Computed values

crystal & system & functional & remark & core-level Rh 3d5/2 binding energy (from the Fermi level, calibrated to one measured line) [eV] & core-level Rh 3d5/2 binding-energy shift (relative to the substrate's own line) [eV] \\
\hline
bare Rh(111) surface & surface Rh atom (bonded to 9 Rh, and to Cl and Nb of the adsorbate; 0.1 Å above the adsorbate-free surface's top heavy atom; one of 2 alike) beside reacted NbCl5 (split into Cl4Nb (on Rh) and Cl (on Rh)), 1.01 nm⁻² coverage & PBEsol ΔSCF on r²SCAN+rVV10 geometries & its lab check passed, but had no case like this; other products may be lower & 306.95 & -0.27 \\